Computed values

According to HSE06, Ir5Mg2B2As (P4/mbm) (after r2SCAN structural relaxation) has a mean Fermi velocity of 6.79 ×10⁵ m/s.
According to HSE06, PdHfSi (Pnma) (r2SCAN-optimized geometry with lattice parameters b < a < c) (remark: its Fermi surface is small, so slight doping could change this greatly) has a mean Fermi velocity of 4.63 ×10⁵ m/s.
According to LAK, Ni2TiIn (Fm-3m) (r2SCAN structure) (remark: the lattice has imaginary phonons at 295 K in one or more functionals) has a mean Fermi velocity of 3.24 ×10⁵ m/s.
According to HSE06, NiNbSi (Pnma) (r2SCAN-optimized geometry with lattice parameters b < a < c) has a mean Fermi velocity of 3.35 ×10⁵ m/s.
According to LAK, CsCl-type PbLi (after r2SCAN structural relaxation) (remark: the lattice has imaginary phonons at 295 K in one or more functionals) has a mean Fermi velocity of 15.9 ×10⁵ m/s.
According to LAK, antiperovskite InSc3C (Pm-3m) (after r2SCAN structural relaxation) (remark: its Fermi surface is small, so slight doping could change this greatly) has a mean Fermi velocity of 2.88 ×10⁵ m/s.
According to HSE06, shandite-type Pb2Pd3Se2 (after r2SCAN structural relaxation) has a mean Fermi velocity of 4.03 ×10⁵ m/s.
At the r2SCAN level, LuB2C2 (P4/mbm) (r2SCAN structure) shows a mean Fermi velocity of 8.79 ×10⁵ m/s.
At the LAK level, Au4Ca5 (P2_1/c) (r2SCAN-relaxed structure, c < a < b) shows a mean Fermi velocity of 4.38 ×10⁵ m/s.
According to r2SCAN, HfNi2Sb (P6_3/mmc) (after r2SCAN structural relaxation) has a mean Fermi velocity of 3.54 ×10⁵ m/s.
At the PBEsol level, antiperovskite AlSc3C (Pm-3m) (after r2SCAN structural relaxation) (remark: its Fermi surface is small, so slight doping could change this greatly) shows a mean Fermi velocity of 1.92 ×10⁵ m/s.
According to r2SCAN, Ga4La3Cl (I4/mcm) (after r2SCAN structural relaxation) has a mean Fermi velocity of 4.71 ×10⁵ m/s.
According to r2SCAN + SOC, In3Pd5 (Pbam) (r2SCAN-relaxed structure, c < a < b) has a mean Fermi velocity of 5.57 ×10⁵ m/s.
At the LAK level, Pb5Ba3 (Cmcm) (r2SCAN-optimized geometry with lattice parameters b < a < c) shows a mean Fermi velocity of 3.75 ×10⁵ m/s.
According to LAK, RhZrGe (Pnma) (r2SCAN-optimized geometry with lattice parameters b < a < c) has a mean Fermi velocity of 3.26 ×10⁵ m/s.
According to r2SCAN, PtSbSe (P213) (r2SCAN structure) has a mean Fermi velocity of 4.82 ×10⁵ m/s.
According to r2SCAN, monoclinic Pt2LaGe2 (P2_1/c) (r2SCAN-relaxed structure, b < c < a) has a mean Fermi velocity of 5.10 ×10⁵ m/s.
According to LAK, Ru2YSi2 (I4/mmm) (after r2SCAN structural relaxation) has a mean Fermi velocity of 5.99 ×10⁵ m/s.
According to HSE06, NiScP (Pnma) (r2SCAN-optimized geometry with lattice parameters b < a < c) (remark: its Fermi surface is small, so slight doping could change this greatly; this method found a gap on its coarse mesh, which may be false) has a mean Fermi velocity of 4.23 ×10⁵ m/s.
At the r2SCAN + SOC level, Ir3ScB (Pm-3m) (after r2SCAN structural relaxation) shows a mean Fermi velocity of 4.58 ×10⁵ m/s.
According to r2SCAN, GeNb3S6 (P6_3/mcm) (after r2SCAN structural relaxation) has a mean Fermi velocity of 3.86 ×10⁵ m/s.
According to PBEsol, Ni2MgP (Pnma) (crystal structure from r²SCAN, lattice constants ordered c < b < a) has a mean Fermi velocity of 3.11 ×10⁵ m/s.
At the PBEsol level, Ta3Ga2 (P4/mbm) (r2SCAN structure) shows a mean Fermi velocity of 5.54 ×10⁵ m/s.
At the HSE06 level, PdBaSi (P2_13) (after r2SCAN structural relaxation) shows a mean Fermi velocity of 5.56 ×10⁵ m/s.
According to HSE06, Heusler AlScNi2 (after r2SCAN structural relaxation) has a mean Fermi velocity of 6.92 ×10⁵ m/s.
At the PBEsol level, PtLuAs (P6_3/mmc) (after r2SCAN structural relaxation) shows a mean Fermi velocity of 6.55 ×10⁵ m/s.
At the HSE06 level, PtLa (Cmcm) (r2SCAN-relaxed structure, a < c < b) shows a mean Fermi velocity of 7.35 ×10⁵ m/s.
According to LAK, simple cubic antimony (after r2SCAN structural relaxation) (remark: without dispersion, so weakly bound layers or chains may lie too far apart; the lattice has imaginary phonons at 295 K in one or more functionals) has a mean Fermi velocity of 16.9 ×10⁵ m/s.
According to HSE06, B2 MgY (after r2SCAN structural relaxation) has a mean Fermi velocity of 5.13 ×10⁵ m/s.
According to PBEsol, La7Ni16 (I-42m) (r2SCAN structure) has a mean Fermi velocity of 1.81 ×10⁵ m/s.
At the PBEsol level, Ag3O (P-31m) (after r2SCAN structural relaxation) (remark: it has a gap, or nearly one, in some functional, so may be no metal) shows a mean Fermi velocity of 4.46 ×10⁵ m/s.
According to PBEsol, SnAuCu (I4/mmm) (after r2SCAN structural relaxation) has a mean Fermi velocity of 11.2 ×10⁵ m/s.